Computed values

We ran hybrid DFT (HSE06) on the H_{i}–N_{O} center in hexagonal La2O3 (charge +1, spin 1/2, on the O site with 6 La at a mean 2.73 Å, about C1 symmetry, nucleus: La with 6 O at 2.32 to 2.76 Å and 1 N at 2.80 Å, 2.8 Å from the atom with the most spin) (remark: this charge is never the stable one; the isotropic part lacks core polarization) and found that its smallest-magnitude principal value of the HFC tensor A(¹³⁹La) is -14.0 MHz, its principal ¹³⁹La hyperfine coupling of second-largest magnitude is -14.4 MHz and its principal ¹³⁹La hyperfine coupling of largest magnitude is -17.4 MHz.